one-shot HSE06 on r2SCAN+rVV10 orbitals and geometries gives a freestanding HfO2 membrane with (110) faces and 8 cation layers, derived from the monoclinic P21/c polymorph (with 3 HCl taken up on each face per 38 Å² cell) (remark: not checked against measurements; some molecules are loosely bound and turn easily; sensitive to the arrangement of H) a Δ(E_vac − E_VBM) relative to the bare film (bulk VBM, mean of the two faces) of 2.60 eV.